First-principles data

Task: estimate the DFT-PBEsol result for Ba₂HfO₄ (I4/mmm, #139).
Answer: static permittivity (at 0 K) 34.9

Q: What does transition-state theory on rev-vdW-DF2//r2SCAN+rVV10 give for the reaction Mo(NtBu)2(NMe2)* + H2 → MoH(NtBu)2* + HNMe2 on O-Mo(NtBu)2(NMe2)* on amorphous SiO₂ (4.1 OH nm⁻²) formed from (tBuN)2(NMe2)2Mo and O-H* by HNMe2 elimination (surface cell area 1.45 nm², p = 10 Pa) (remark: not checked against measurements; one patch of a glass that a learned potential made; the slab has a lower form)?
A: The Arrhenius activation energy of the reaction from the adsorbed state (250 °C) is 1.25 eV, the log10 of the rate constant of the reaction from the adsorbed state in s⁻¹ (250 °C) is -1.8, the log10 of the reverse rate constant in s⁻¹ (250 °C) is 3.1, the Arrhenius activation energy of desorption of the gaseous product (250 °C) is 0.77 eV, the log10 of the rate constant of desorption of the gaseous product in s⁻¹ (250 °C) is 10.0 and the log10 of the reaction probability per collision (250 °C) is -14.5.

Q: What does ωB97M-V//ωB97X-D3(BJ) give for the product complex of the gas-phase reaction Si(CH3)2(N(CH3)2)2 + HOSiH2OSiH2OH → Si(CH3)2(N(CH3)2)(OSiH2OSiH2OH) + HN(CH3)2 (singlet; second reactant: a molecular model of a pair of neighbouring silanols; surface modeled: silica) (remark: not checked against measurements)?
A: The enthalpy at 298 K relative to the separated reactants is -128.7 kJ/mol.

Q: What does rev-vdW-DF2 give for an adlayer of C2H4 on Rh(111) (1.01 nm² cell) (remark: a forced packing, past saturation)?
A: The work function (7.0 per nm²) is 4.40 eV, the mean Bader charge per adsorbate (7.0 per nm²) is -0.19 e, the work function (7.9 per nm²) is 4.40 eV and the mean Bader charge per adsorbate (7.9 per nm²) is -0.18 e.

Task: estimate the ωB97M-V//ωB97X-D3(BJ) result for the gas-phase dissociation Ti(NMe2)(OH)2⁻ → Ti(OH)2 + NMe2⁻ (remark: not checked against measurements; a ground state's spin is unsure).
Answer: dissociation energy at 0 K 3.05 eV

Q: What does LAK ΔSCF on r2SCAN geometries give for an O atom (neighbours In at 2.12 Å (which has 4 O), In at 2.19 Å (5 O), In at 2.26 Å (4 O), In at 2.46 Å (5 O); 2.33 Å from the defect) at an O vacancy (charge 0; the missing O was bonded to 4 In; nearest metals In at 1.5 Å, In at 2.1 Å, In at 2.2 Å, In at 2.6 Å and Zn at 3.7 Å) in a-InGaZnO (In:Ga:Zn = 5:1:6) (remark: not checked against measurements; a learned potential made the glass)?
A: The core-level O 1s binding-energy shift (relative to its element's mean in the defect-free film) is 0.33 eV.

Q: What does r2SCAN+rVV10 give for o-ZrO₂:Ge (Pca2₁, 6.25% of cations) with the dopants filling successive neighbouring cation planes stacked along [010] (unstressed, Zr₃₀Ge₂O₆₄ simulation cell, uniform polarization switching through a tetragonal intermediate structure)?
A: The volume per cation site (at the transition state) is 33.91 Å³ and the theoretical band gap (at the transition state) is 4.48 eV.

Q: What does r2SCAN+rVV10//rev-vdW-DF2 give for the SiOH adsorbate on Ru(101̄5) (remark: the same calculation in rev-vdW-DF2 missed its lab check)?
A: The formation energy (against H2O(g), SiH4(g) and H2(g)) is -3.56 eV.

Q: What does DFT-PBEsol give for Mg incorporated on the Si sublattice (Mg_Si) in 4H-SiC (P6₃mc, #186) (4H, Si(k) site, q = -2)?
A: The on-site force constant of Mg (softest direction) is 12.7 eV/Å², the on-site force constant of Mg (intermediate direction) is 14.3 eV/Å² and the on-site force constant of Mg (stiffest direction) is 14.3 eV/Å².

Task: estimate the RPBE ΔSCF on r2SCAN+rVV10 geometries result for a Cl atom (in CH3Cl2Si; bonded to Si) of reacted SiMeCl3 (split into CH3Cl2Si (on Ir and O) and Cl (on Ir)) on (2×2)-O_fcc/Ir(111) at θ_O = 0.25 (0.98 nm⁻² coverage) (remark: not checked against measurements; other products may be lower).
Answer: core-level Cl 2p3/2 binding-energy shift (relative to Cl bonded to Si in gaseous SiMeCl3, after adding the adsorbate-free surface's work function) -1.31 eV

Task: estimate the r2SCAN+rVV10 result for HfO₂:Sc (Pca2₁, 6.25% cation-site substitution, 1.56% of O sites vacant for charge balance) ((111) thin film under -1% epitaxial strain, equal biaxial, one Hf₃₀Sc₂O₆₃ SQS supercell, single-domain, Cartesian 1 along the longest lattice vector of the polar cell, 3 along +P with fluorite as the zero of polarization) (remark: not checked against measurements).
Answer: elastic constant C44 94 GPa, elastic constant C55 97 GPa and elastic constant C66 135 GPa

Task: estimate the r2SCAN-D4/SMD//B3LYP-D4 result for the aqueous oxidation of the Ge-Sn bond of GeH2(OH)-SnH3 (a cluster model of GeSn) by HO2⁻ (3 further explicit waters, etchant at 1 mol/L, one-step oxidation) (remark: this method missed its lab check).
Answer: Gibbs energy of the reactant complex relative to the separated reactants (25 °C) 5.7 kJ/mol, Gibbs energy of the transition state relative to the separated reactants (Ge-O forms, Sn-O forms, Ge-Sn breaks, O-O breaks and H transfer, 25 °C) 26.4 kJ/mol and Gibbs energy of the product complex relative to the separated reactants (25 °C) -339.9 kJ/mol

Task: estimate the rev-vdW-DF2//r2SCAN+rVV10 result for bis(ethylcyclopentadienyl)ruthenium adsorbed on a full inhibitor layer of acetylacetone (enol) (bound by Hacac + OH* → C5H7O2* + H2O; 3.3 per nm²) on a-HfO₂ with a surface OH coverage of 6.7 per nm² (1.19 nm² of surface per supercell) (remark: not checked against measurements; crowded by its periodic images; one patch of a glass that a learned potential made).
Answer: molecular adsorption energy (negative if bound) -0.73 eV

Q: What does ωB97X-D3(BJ) give for the transition-state structure for vapor-phase formation of CH₃C(O)OSiH₂NHSiH₂NH₂ from CH₃C(O)OH and cyclo-(NHSiH₂NHSiH₂) (singlet path; second reactant: a molecular model of a silazane ring of two Si; surface modeled: silicon nitride)?
A: The Si-O distance (forming bond) is 2.09 Å and the Si-O Mayer bond order (forming bond) is 0.43.

Q: What does r2SCAN+rVV10 give for the reaction GeH3CH3(g) → GeH2CH3* + H* (dissociative adsorption) at two bonded surface atoms (bare Ge and bare Ge) on H-covered Ge(110) surface, apart from the reacting sites (slab model with a 1.36 nm² lateral cell) (remark: not checked against measurements)?
A: The adsorption energy before reaction (negative if bound) is -0.47 eV and the reaction energy (from the separated reactants to the product) is -1.74 eV.

Task: estimate the HSE06 on r2SCAN geometries result for an O atom (bonded to 3 In; 3.81 Å from the defect) at an O vacancy holding two H (charge 0; as two H on metals; the missing O was bonded to 3 In and 1 Zn; nearest metals In at 1.9 Å, In at 2.5 Å, In at 2.5 Å, Zn at 2.6 Å and In at 3.6 Å) in a-InGaZnO (In:Ga:Zn = 5:1:3) (remark: such values missed their lab check; a learned potential made the glass).
Answer: quadrupole coupling C_Q of ¹⁷O 4.71 MHz

Q: What does RPBE ΔSCF on r2SCAN+rVV10 geometries give for a Cl atom (bonded to Ta of the surface) of reacted SiMe3Cl (split into C3H9Si (on Ta) and Cl (on Ta)) on distorted cubic TaN(100) without adsorbates (0.65 nm⁻² coverage) (remark: not checked against measurements; the thin slab distorts; the surface is metastable, as it has a lower form; the slab is probably too thin, so it may be 0.4 eV off; other products may be lower)?
A: The core-level Cl 2p3/2 binding-energy shift (relative to Cl bonded to Si in gaseous SiMe3Cl, after adding the adsorbate-free surface's work function) is -3.61 eV.

Q: What does transition-state theory on HSE06-D3(BJ)//r2SCAN+rVV10 give for the reaction As (second layer) + Si (top layer) → As (top layer) + Si (second layer) (direct exchange between the top two layers; the two bonded atoms swap places directly, with no adatom or vacancy to help) on 2×1-reconstructed clean Si(001) surface at +1.5% biaxial in-plane strain (slab model with a 2.44 nm² lateral cell) (remark: not checked against measurements; a bare dimer is flat rather than buckled in some state; its electronic state is in doubt; on this stretched face a flat dimer may be lower)?
A: The log10 of the rate constant of crossing the barrier in s⁻¹ (400 °C) is 3.4, the log10 of the rate constant of crossing the barrier in s⁻¹ (600 °C) is 5.5, the log10 of the rate constant of crossing the barrier in s⁻¹ (800 °C) is 6.8 and the log10 of the rate constant of crossing the barrier in s⁻¹ (1000 °C) is 7.8.

Q: What does DFT-r2SCAN give for an O atom (bonded to 4 In; 2.90 Å from the defect) at an O vacancy holding one H (charge +1; as H on metal; the missing O was bonded to 3 In; nearest metals In at 2.0 Å, In at 2.1 Å, In at 2.2 Å, In at 3.7 Å and In at 3.7 Å) in amorphous In-Ga oxide (In:Ga = 3:1) (remark: not checked against measurements; a learned potential made the glass; without the cell's charged background, about 0.2 eV higher per unit of positive charge; with the core hole its sign may differ)?
A: The initial-state O 1s binding-energy shift (relative to its element's mean in the defect-free film) is 0.04 eV and the initial-state O 1s binding-energy shift (relative to the same atom without the defect) is 0.17 eV.

Q: What does HSE06 (partly with r2SCAN force constants) + T-matrix and Boltzmann transport give for Ge incorporated on the Ga sublattice (Ge_Ga) in GaN (defects of charge +1, no scattering by free electrons or holes, mean over crystal directions) (remark: the same calculation in r2SCAN missed its lab check on dopants that give free carriers; the defect's scattering is probably a little low)?
A: The threshold defect concentration (lowering the lattice thermal conductivity at 300 K by 10%) is 8.7e+19 cm⁻³.

Q: What does r2SCAN with semicore states give for an O atom (bonded to 2 In and 1 Zn at 1.95 to 2.11 Å) in amorphous indium-zinc oxide (2:1 In:Zn) (melt-quench model no. 2, without defects) (remark: such values missed their lab check; a learned potential made the glass)?
A: The quadrupole coupling C_Q of ¹⁷O is 4.32 MHz.

Q: What does PBEsol on HSE06 geometries give for the model's 3 N atoms bonded to three Ga and one H in the GaN in a stack of Al2O3 on GaN(0001) (remark: atoms' shifts narrowly missed their lab check; one small model of the interface; the glass has partly ordered)?
A: The mean initial-state N 1s binding-energy shift (relative to the mean line inside the GaN) is 0.27 eV, the lowest initial-state N 1s binding-energy shift (relative to the mean line inside the GaN) is 0.17 eV and the highest initial-state N 1s binding-energy shift (relative to the mean line inside the GaN) is 0.37 eV.

Q: What does DFT-PBEsol give for wurtzite GaN alloyed with In at 8.33% of the cation sites ((0001) film, +2% biaxial strain, one Ga₄₄In₄N₄₈ SQS) (remark: the same calculation in r2SCAN+rVV10 missed its lab check)?
A: The optical permittivity perpendicular to c is 6.29 and the optical permittivity along c is 6.34.

Task: estimate the harmonic transition-state theory on RPBE//rev-vdW-DF2 result for the reaction Co(EtCp)2* → Co(EtCp)* + (EtCp)* on Si-terminated CoSi2(111) (remark: the saddle is mainly another motion than the bond's breaking).
Answer: log10 of the forward rate constant in s⁻¹ (200 °C) -8.9, log10 of the forward rate constant in s⁻¹ (300 °C) -4.9, log10 of the forward rate constant in s⁻¹ (400 °C) -2.1, log10 of the backward rate constant in s⁻¹ (300 °C, per site at unit coverages) -10.7 and log10 of the reaction probability per collision from the gas (300 °C) -20.3